Computed values

Sc7Rh2Se2, (010) film, about 14 Å thick (on the ordered crystal's own axes), with Co for the outermost Rh by DFT (PBEsol) → magnetic moment 0.0 μ_B/atom
Sb<sub>2</sub>AsSe<sub>2</sub> (space group C2/m, No. 12), P-for-Sb substitution (3-fold site), 1 in 12 by HSEsol → calculated largest E<sub>g</sub> near the Fermi energy 0.344 eV, calculated highest occupied to lowest unoccupied eigenvalue gap 0.344 eV
V<sub>5</sub>Ge (space group Cmmm, No. 65) by r2SCAN+D3(BJ)-ATM+SOC → cell volume per atom 13 Å^3/atom
PtSe2Br2, neutral Se vacancy in a sheet, 20-atom cell by HISS → calculated largest E<sub>g</sub> near the Fermi energy 0.746 eV, calculated highest occupied to lowest unoccupied eigenvalue gap 0.581 eV
CrMo<sub>2</sub>WPt<sub>4</sub>Pd<sub>4</sub> (space group Pmm2, No. 25) by MACE-MPA-0 (machine-learned potential) → bulk modulus K 232 GPa
Sc<sub>10</sub>BC (space group C2/m, No. 12) by r2SCAN meta-GGA → calculated energy band gap 0.0 eV
HfRh<sub>3</sub>Ge<sub>2</sub> (space group P6<sub>3</sub>/mmc, No. 194), neutral Hf-on-Rh antisite defect (14-fold site), 36-atom cell by r2SCAN+D3(BJ) → DOS near E<sub>F</sub> (about ±0.4 eV) 0.374 states/eV per atom
Ru<sub>2</sub>PtNiAl<sub>4</sub>(1 1 0) surface (space group P4mm, No. 99), 4.3 Å film by r2SCAN meta-GGA → DOS near E<sub>F</sub> (about ±0.2 eV) 0.685 states/eV per atom
Ca<sub>3</sub>SiO (space group Imma, No. 74), Cd-for-Ca substitution (11-fold site), 4.17% Cd by AM05 → calculated highest occupied to lowest unoccupied eigenvalue gap 0.017 eV
MgPt2In (space group I4/mmm), (100) surface, 10.4 Å film by HISS (remark: doubtful: it includes the strain energy of another functional's geometry) → surface energy σ 1.3 J m⁻²
Hf<sub>6</sub>AlN(11-20) surface (space group R-3, No. 148), 8.3 Å film by mBEEF (remark: doubtful: it includes the strain energy of another functional's geometry) → surface energy σ 2.0 J m⁻²
Li<sub>2</sub>RaGeSe<sub>4</sub> (space group I-42m, No. 121) by PET-MAD-S 1.6 (machine-learned potential) → bulk modulus K 40 GPa
ZrTaW<sub>4</sub> (space group P6<sub>3</sub>mc, No. 186) by HSE06 hybrid DFT → DOS near E<sub>F</sub> (about ±0.4 eV) 0.410 states/eV per atom, Hill shear modulus 103.2 GPa, Young's modulus (Voigt–Reuss–Hill average) 272.6 GPa, highest phonon frequency at q = 0 for the cell used in the calculation 273.0 cm-1, Poisson's ratio (Voigt–Reuss–Hill average) 0.320, longitudinal wave speed c<sub>L</sub> in a polycrystal 5.000 km s⁻¹
Pd3AgS4 (space group P42/m), neutral Pd vacancy (site 2 of 2), 32-atom cell, from the pure elements by r2SCAN meta-GGA → formation enthalpy 2.4 eV
AuGaTe<sub>2</sub> (space group Ibam, No. 72), two-dimensional crystal, 1 layer by HSE06+D3(BJ) → CBM depth below vacuum 3.9 eV
Ti3Al7 (space group P-1), Sn substituting for Al (site 3 of 4), 1 in 21 by r2SCAN meta-GGA → DOS near E<sub>F</sub> (about ±0.4 eV) 0.450 states/eV per atom
Pt<sub>2</sub>B(0 1 0) surface (space group Fddd, No. 70), 10.7 Å film by HSE06 hybrid DFT → calculated energy band gap 0.0 eV
dibarium trisilicate (space group P2<sub>1</sub>/c, No. 14) by HSEsol → calculated energy band gap 6.2 eV
CuGeAsSe (space group R3m, No. 160) by PET-OMat-S (machine-learned potential) → Hill shear modulus 26.99 GPa, Young's modulus (Voigt–Reuss–Hill average) 70.48 GPa, second-order elastic constant C<sub>11</sub> 98.98 GPa, second-order elastic constant C<sub>12</sub> 46.13 GPa, second-order elastic constant C<sub>13</sub> 34.47 GPa, second-order elastic constant C<sub>33</sub> 116.6 GPa
SrNi<sub>2</sub>Si(1 0 0) surface (space group Pmmn, No. 59), 6.0 Å film by HSE06 hybrid DFT → calculated energy band gap 0.0 eV
wolframite-type nickel molybdate (space group P2/c, No. 13), Hf-for-Mo substitution, 1 in 4 by r2SCAN+rVV10 (remark: not the ground state) → net spin magnetization integrated over the cell 6 μB, largest local spin magnetic moment μ<sub>spin</sub> 1.427 μB
ScZr2Al (space group P4/mmm), neutral Zr vacancy, 32-atom cell, from the pure elements by r2SCAN meta-GGA → formation enthalpy 1.9 eV
TiNi<sub>2</sub>Al<sub>5</sub> (space group I4/mmm, No. 139), neutral interstitial He atom, 32-atom cell, from the pure elements by r2SCAN meta-GGA → formation enthalpy 5.2 eV
Na<sub>2</sub>LiRhH<sub>6</sub> (space group P-3m1, No. 164) by r2SCAN+D3(BJ)-ATM → calculated largest E<sub>g</sub> near the Fermi energy 3.271 eV, calculated highest occupied to lowest unoccupied eigenvalue gap 3.271 eV
Ti<sub>2</sub>Nb<sub>4</sub>Mo<sub>8</sub>AlAg (space group C2/m, No. 12) by DFT (PBEsol) → Hill shear modulus 64.17 GPa, Young's modulus (Voigt–Reuss–Hill average) 174.7 GPa, highest phonon frequency at q = 0 for the cell used in the calculation 319.5 cm-1, energy of mixing ΔE<sub>mix</sub> (reference states: TiNb<sub>2</sub>Mo<sub>4</sub>Al and TiNb<sub>2</sub>Mo<sub>4</sub>Ag, both in space group R-3m) -4.718 meV per atom, Poisson's ratio (Voigt–Reuss–Hill average) 0.361, longitudinal wave speed c<sub>L</sub> in a polycrystal 5.731 km s⁻¹
NaHgF<sub>3</sub> (space group R3c, No. 161), neutral Na-on-Hg antisite defect, 40-atom cell by DFT (PBEsol) (remark: doubtful) → net spin magnetization integrated over the cell 0.359 μB, largest local spin magnetic moment μ<sub>spin</sub> 0.020 μB
Zr3Mn2Au (space group P4/mmm), neutral Zr vacancy (14-fold site), 24-atom cell, from the pure elements by r2SCAN meta-GGA (remark: doubtful: the cells may be in different spin or electronic states, so their differences needn't come from the stated change) → formation enthalpy 1.7 eV
Au<sub>3</sub>Cu<sub>2</sub>Ge (space group P4/mmm, No. 123), As-for-Ge substitution, 1 in 4 by AM05 (remark: doubtful: it includes the strain energy of another functional's geometry) → substitutional energy 0.3 eV
In5AlSb6 (space group P-4m2), Bi substituting for Sb (site 2 of 3), 1 in 24 by TASK → calculated largest E<sub>g</sub> near the Fermi energy 0.606 eV, calculated highest occupied to lowest unoccupied eigenvalue gap 0.606 eV
Y<sub>2</sub>SnC(11-20) surface (space group R-3m, No. 166), 5.4 Å film by SOGGA (remark: doubtful: it includes the strain energy of another functional's geometry) → surface energy σ 1.5 J m⁻²
Fr2HCl (space group R-3m), neutral Fr interstitial, 28-atom cell by HSE06 hybrid DFT → largest local spin magnetic moment μ<sub>spin</sub> 0.014 μB
SnGe<sub>5</sub>Te<sub>6</sub> (space group Pm, No. 6), neutral Te vacancy defect (site 3 of 4), 24-atom cell by r2SCAN meta-GGA → average outward breathing displacement of the defect's nearest neighbours -0.786 Å, max. displacement of host atoms 3.495 Å